At the DFT (LDA) level, CaB2GeO6 (R-3, No. 148) (remark: without LO-TO splitting) shows a top optical phonon of 1257 cm⁻¹. According to rVV10, 3R-NbSe2 (biaxially strained by -1% in the (0001) plane) (remark: without LO-TO splitting) has a top optical phonon of 270 cm⁻¹.